Computed values

* Ta0.25W0.75 (Im-3m), statistically disordered mixed crystal: DFT (r2SCAN) energy of formation -0.08 eV/atom
* (La0.25Y0.75)2BiO2 (I4/mmm), statistically disordered mixed crystal: DFT (r2SCAN) energy of formation -2.94 eV/atom
* CdGe(As0.75P0.25)2 (I-42d), statistically disordered mixed crystal: r²SCAN+rVV10 energy of formation -0.14 eV/atom
* rhombohedral Ba2MgC6O6N6 (R-3): DFT (r2SCAN) energy of formation -1.32 eV/atom
* trigonal Ca5O4(OH)2 (P-3m1): r²SCAN+rVV10 energy of formation -2.79 eV/atom
* monoclinic La2O2(O2) (C2/m): DFT (r2SCAN) energy of formation -3.14 eV/atom
* In0.978B0.022As (F-43m), statistically disordered mixed crystal: r²SCAN+rVV10 energy of formation -0.34 eV/atom
* AgIn0.35Ga0.65Te2 (I-42d), statistically disordered mixed crystal: r²SCAN+rVV10 energy of formation -0.31 eV/atom
* AgCd2GaS4 (Pmn21): DFT (r2SCAN) energy of formation -0.72 eV/atom
* LaFeP (P4/nmm): r²SCAN+rVV10 energy of formation -0.89 eV/atom
* triclinic MnV2TeO7 (P-1): r²SCAN+U energy of formation -2.10 eV/atom
* Mg(V0.75Al0.25)2O4 (I41/a), statistically disordered mixed crystal: r²SCAN+U energy of formation -2.85 eV/atom